## DySnSbO₆ [P312, No. 149]
HSE06 results
remark: 4f levels left out
computed band gap: 4.91 eV